Formula & Symmetry & Theory & Mixing energy relative to K$_{6}$AsBi and Rb$_{6}$AsBi in the P$\bar{6}$m2 structure [meV/atom] \\
\hline
Rb4K2AsBi & P3m1 & r2SCAN & 12.41 \\